formula & symmetry & case & theory & remark & result \\
\hline
Sc4Rh2CuZn & R-3m & neutral Sc vacancy (8-fold site), 32-atom cell, from the pure elements & BLYP & doubtful: it includes the strain energy of another functional's geometry & defect formation energy 1.73 eV \\
Mo2AsP2 & Cm & - & PET-OMat-S (machine-learned potential) & - & isotropic aggregate VS 3.454 km s⁻¹; Debye temperature ΘD from the average sound velocity 449.7 K \\
V6SiC3 & P21/m & neutral vanadium-site vacancy (site 3 of 6), 40-atom supercell & OFR2 & - & electronic density of states near the Fermi level (within about 0.4 eV) 0.614 states/eV per atom \\
molybdenum mononitride (MoN) & P3m1 & Mo-site Pb, substitution level 1/18 & r2SCAN & - & unit-cell parameter a 2.887 Å; c-axis length 2.899 Å; average distance from the impurity site to the 6 nearest atoms 2.431 Å; per-atom volume change ΔV/V0 3.825 % \\
CsI4(001) & P21/c & 15.3 Å thin film & HSE06 & - & E_vac − E_VBM 6.10 eV \\
Hf4W2Al5Sn & Cm & two solute atoms near each other & PET-MAD-S 1.6 (machine-learned potential) & - & energy change ΔE on forming the pair from isolated defects 0.171 eV \\
trigonal selenium & - & Mo on a lattice site, doped with 3.7% molybdenum & r2SCAN+rVV10 & doubtful: the moment doesn't fit the electron count, so bands are partly filled on this k-mesh & net magnetic moment of the simulation cell (spin only) 1 μ_B; largest single-site spin moment (m_max) 1.171 μ_B \\
V2TaNb2C5 & C2/m & neutral vanadium-site vacancy, 30-atom supercell & PBEsol & - & electronic density of states near the Fermi level (within about 0.4 eV) 0.357 states/eV per atom \\
Mg5Zn & P4/mmm & neutral O interstitial, in the zinc-rich limit, using a cell of 54 atoms & LDA & doubtful: it includes the strain energy of another functional's geometry & defect formation energy -4.16 eV \\
Sc4PtAu2Zn & R-3m & Pt-site Cu, substitution level 1/4 & r2SCAN & - & unit-cell parameter a 4.729 Å; c-axis length 23.21 Å; average distance from the impurity site to the 8 nearest atoms 2.872 Å; per-atom volume change ΔV/V0 -0.276 % \\
RbIn4I5 & - & (100)-oriented film, ≈11-Å-thick layer, film plane {310} in the underlying cubic frame, outermost In exchanged for Au & mTASK & - & EA 2.27 eV \\
CaIr2RhAl4 & R-3m & - & PBEsol & - & calculated band gap 0.00 eV \\
CoAl6Ge2 & P-62m & - & PET-OMat-S (machine-learned potential) & - & incompressibility 77 GPa \\
Y4Ru3Ni(100) & I4/mmm & 11.9 Å thin film & r2SCAN & - & electronic density of states near the Fermi level (within about 0.2 eV) 0.696 states/eV per atom \\
La5PSe4 & I4/mmm & - & PET-MAD-S 1.6 (machine-learned potential) & - & ΔHf -2.20 eV atom⁻¹ \\
SrTeF6(010) & C2/m & 9.5 Å thin film & HSE06 & - & E_vac − E_VBM 7.15 eV \\